RhCl(PF3)2/RhSi(011) (MnP-type, Si-terminated, axes b < a < c)
functional: rev-vdW-DF2
nearest surface Si distance from adsorbate Rh: 2.27 Å
shortest Rh(adsorbate)–Rh(surface) bond length: 2.80 Å
nearest surface Si distance from adsorbate Cl: 2.20 Å
d(Rh–Cl) in the adsorbate: 2.64 Å
longest Rh-P bond length in the adsorbate: 2.21 Å
d(F–P) in the adsorbate: 1.58 Å